DFT results

reaction MoH2Cp2* → MoH2(cyclo[CCHCHCHCH])(Cp)* + H* on Si-terminated Mo5Si3(110) / RPBE//rev-vdW-DF2 (remark: the saddle has no imaginary mode on a rigid slab; the reactant is unbound in this method, so this means little) / barrier height from the adsorbed reactant to the transition state: 0.91 eV
pristine Ti(0001) surface, etch step HCl(g) → Cl (on 3 Ti) + H (on 3 Ti) (HCl breaking its H-Cl bond), 1.19 nm² supercell / RPBE//r²SCAN+rVV10 (remark: not checked against measurements; its electronic state is in doubt; r2SCAN+rVV10's magnetism here may be an artefact) / reaction energy relative to the separated reactants: -3.34 eV
intermetallic RuAl in Pm-3m, tungsten dopant on an aluminum site / RPBE + defect scattering theory (remark: not checked against measurements) / specific residual resistivity (dilute limit): 4.44 μΩ cm per at.%
pristine Cu(111) compared to a-SiO2 with a surface OH density of 4.1 per nm², initial uptake of (cyclopentadienyl)trimethoxohafnium after the inhibitor (dimethylamino)trimethylsilane (100 Pa; a full layer wherever it stays), under 10 Pa of precursor / transition-state theory on rev-vdW-DF2//r²SCAN+rVV10 (no better than guessing on published processes) (remark: this method missed its lab check on sticking probabilities; first steps on ideal surfaces, not a film's selectivity; one patch of a glass that a learned potential made; the limits are for a further step that takes 1 s or no time; the slab has a lower form; this approach missed its lab check on selectivity; uptake on SiO2 is rough) / minimum log10 ratio of the uptake rate on Cu(111) to that on SiO2 at 150 °C: 14.4 / minimum log10 ratio of the uptake rate on Cu(111) to that on SiO2 at 250 °C: 10.2 / upper bound for the uptake rate on Cu(111) relative to that on SiO2, as log10, at 150 °C: 15.6 / upper bound for the uptake rate on Cu(111) relative to that on SiO2, as log10, at 250 °C: 13.2
Si2ON2 in Cmc2_1, lithium interstitial / DD-RSH-CAM (remark: this charge state isn't settled) / r_min(Li–O), charge state q = -1: 1.76 angstrom / r_min(Li–O), charge state q = -3: 1.78 angstrom
Ge–O bond cleavage in GeCl(OH)2-OGeH3 (a cluster model of GeO2) by F⁻ in aqueous solution, plus 3 explicit H2O, etchant conc. 1 M, proceeding associatively / ωB97M-V/SMD//B3LYP-D4 (remark: this method missed its lab check) / ΔEel(separated reactants → reactant complex): -62.9 kJ mol⁻¹ / electronic energy of transition state 1 (germanium–fluorine bond formation) referenced to the infinitely separated reactants: -51.9 kJ mol⁻¹ / electronic energy of the first intermediate (adduct) relative to the separated reactants: -89.1 kJ mol⁻¹ / electronic energy at the second saddle point (forming Ge···O bond) with the separated reactants taken as zero: -55.2 kJ mol⁻¹ / E_elec rel. to isolated reactants (2nd intermediate, adduct): -62.5 kJ mol⁻¹ / E(TS3) − E(separated reactants) for the step with 2 H transfers: -28.5 kJ mol⁻¹
amorphous In-Ga-Zn oxide (In:Ga:Zn = 1:3:2), Ga atom (bonded to 4 O at 1.82 to 1.86 Å) (the 3rd highest in coupling of 3 such), defect-free, quenched sample 7 / r2SCAN meta-GGA (remark: such values missed their lab check; a learned potential made the glass; the sign means little, as η is near 1) / NQCC C_Q for Ga-71: -14.2 MHz / quadrupole asymmetry parameter η: 0.95
Ti at the Σ5 (001) twist grain boundary in fcc Cu, most stable site, one solute atom per 0.64 nm² / r2SCAN meta-GGA / closest Ti-Cu separation at the solute atom: 2.64 angstrom / Bader charge of the Ti solute: 1.40 e / Hirshfeld magnetic moment of the Ti solute: 0.42 μB / Voronoi atomic volume of segregated Ti: 13.7 Å3
BP in F-43m, 90° Shockley partial, Burgers vector 1/6⟨112⟩, line along ⟨110⟩, glide plane (111), core structure: glide set, with the double-period reconstruction, dipole array with cores 16 Å apart / dielectric-dependent r²SCAN hybrid on r²SCAN geometries (remark: the same calculation in HSE06 missed its lab check) / highest occupied electronic state of the two cores, referenced to the bulk valence band edge (bulk Eg = 2.0 eV): 0.20 eV / E_LUMO − E_VBM(bulk), lowest over both cores (bulk Eg = 2.0 eV): 1.51 eV
gas-phase reaction YCp2(nPr) → YCp2 + nPr / a collision-limit estimate on r²SCAN-D4//PBE0-D3(BJ) (remark: not checked against measurements) / log10 of an upper bound on the high-pressure rate constant in s⁻¹ at 200 °C: -8.8 / log10 of an upper bound on the high-pressure rate constant in s⁻¹ at 300 °C: -3.7 / log10 of an upper bound on the high-pressure rate constant in s⁻¹ at 400 °C: -0.1
CH3NC(CH2)NCH3 adsorbate on IrSi(011) with Si termination, indexed with axes b < a < c / RPBE//rev-vdW-DF2 (remark: the same calculation in rev-vdW-DF2 missed its lab check) / reaction energy to form it from the gases CH4, NH3 and H2: 5.61 eV
gaseous CHF2CH2, name: 2,2-difluoroethyl radical / binary-encounter-Bethe (BEB) theory on Hartree-Fock orbitals with an ωB97M-V threshold (remark: not checked against measurements) / electron-impact TICS at 100 eV: 6.10 Å² / electron-impact TICS at 200 eV: 5.39 Å² / electron-impact TICS at 500 eV: 3.45 Å² / electron-impact TICS at 1000 eV: 2.17 Å²
hydroxylated α-Al2O3(0001) surface with 15.3 bridging OH groups per nm², band of the Al-O stretch of OH bonded to two Al and Hf (mixed with the skeletal bend at Al bonded to six O; the higher in wavenumber of 2 such; one mode per cell) at the reacting site after the step O-H* + O-HfCl3* → (O)2HfCl2* + HCl (earlier: HfCl4 binds at O-H and loses Cl as HCl), 1.4 nm² surface cell / r²SCAN+rVV10 (remark: the product may have lower forms; less sure, as it couples to atoms that were held) / relative contribution of the named vibration to the band: 33 %
non-crystalline InGaZnO4 carrying 6.9 OH per nm² of surface, surface O atom (bonded to H and Ga, and to Ta of the adsorbate; donating an H bond to O; 0.5 Å below the adsorbate-free surface's top heavy atom) beside intact adsorbed Ta(NMe2)5, surface concentration Γ = 0.86 nm⁻² / r²SCAN on r²SCAN+rVV10 geometries (remark: one small patch, and a learned potential made the glass; the surface is metastable, as it has a lower form; at best metastable, as a reacted form is lower) / atoms-in-molecules (AIM) charge on O in the ground state: -1.28 e / O Bader charge (core-hole state, incl. hole charge): -0.88 e
gas-phase dissociative electron attachment e⁻ + NMe3 → NMe2 + CH3⁻, parent molecule: trimethylamine / r²SCAN-D4//ωB97X-D3(BJ) (remark: not checked against measurements) / minimum energy thermochemically required for the reaction at 0 K: 3.02 eV
non-crystalline In–Ga–Zn oxide with [In]:[Ga]:[Zn] = 3:1:1, O atom (bonded to 2 In and 2 Zn; 2.76 Å from the defect) at interstitial H (charge -1; as a hydroxyl; nearest metals In at 2.5 Å, Zn at 2.7 Å, In at 2.7 Å, In at 2.8 Å and Zn at 3.1 Å) / HSE06 on r²SCAN geometries (remark: such values missed their lab check; a learned potential made the glass; it may ionize in a larger cell; metals trap two of the electrons, and in HSE06 such forms are almost never as stable as charge +1) / ¹⁷O quadrupolar coupling constant C_Q: 1.94 MHz
BN in F-43m, zirconium dopant on a boron site, chemical potentials referenced to the elemental phases / r²SCAN with HSE06 band edges (remark: not converged with the cell's size; not checked against measurements) / formation energy (EF = Eg/2): 8.60 eV / equilibrium charge state for a mid-gap Fermi level: 1 e
gas-phase dissociative ionization e⁻ + BCl2(OSiMe3) → BCl2⁺ + OSiMe3 + 2 e⁻ / PBE0-D3(BJ)//ωB97X-D3(BJ) (remark: not checked against measurements) / minimum energy thermochemically required for the reaction at 0 K: 13.74 eV
gaseous TaI, name: tantalum monoiodide / ωB97M-V//ωB97X-D3(BJ) (remark: not checked against measurements; includes a large, rough spin-orbit shift; probably a little low, as the bonds to iodine come out too short) / anion VDE: 1.96 eV
amorphous In-Ga oxide (In:Ga = 1:1), O atom (bonded to 1 In and 2 Ga at 1.83 to 2.27 Å), defect-free, quenched sample 2 / r2SCAN meta-GGA (remark: such values missed their lab check; a learned potential made the glass) / ¹⁷O quadrupolar coupling constant C_Q: 4.17 MHz / quadrupole asymmetry parameter η: 0.70
gas-phase reaction Al(OMe)3 → Al(OMe)2 + OMe / PBE0-D3(BJ) / d_reactant(Al-O), leaving ligand: 1.678 angstrom / total bond order to the leaving ligand (Wiberg-Mayer analysis): 0.78 / inverse compliance constant of the breaking bond: 415 N/m / total Bader charge of the departing ligand in the reactant complex: -0.84 e / vertical electronic dissociation energy (unrelaxed fragments): 466 kJ mol⁻¹
CH3 adsorbed on bare Ru(0001), coverage 0.99 per nm², intact / r²SCAN+rVV10 / net atoms-in-molecules (Bader) charge on the adsorbate: -0.32 e / change in work function on adsorption (ΔΦ): -0.38 eV / modulus of the adsorbate's Hirshfeld-projected spin magnetic moment: 0.00 μB
gas-phase dissociative ionization e⁻ + MoO(OMe)2 → MoO(OMe)⁺ + OCH3 + 2 e⁻ / PBE0-D3(BJ)//ωB97X-D3(BJ) (remark: not checked against measurements; a ground state's spin is unsure) / minimum energy thermochemically required for the reaction at 0 K: 11.28 eV
non-crystalline In–Ga–Zn oxide with [In]:[Ga]:[Zn] = 1:1:2, Zn atom (bonded to 5 O; 3.60 Å from the defect) at an O vacancy (charge 0; the missing O was bonded to 2 In and 2 Zn; nearest metals Zn at 1.7 Å, In at 1.7 Å, In at 2.3 Å, Zn at 3.0 Å and Ga at 3.5 Å) / r2SCAN meta-GGA (remark: not checked against measurements; a learned potential made the glass; the structure isn't a minimum in HSE06; with the core hole its sign may differ) / initial-state Zn 1s binding energy relative to the average for zinc in the defect-free film: -0.37 eV / Zn 1s binding energy shift in the initial-state approximation, relative to the same atom without the defect: -0.11 eV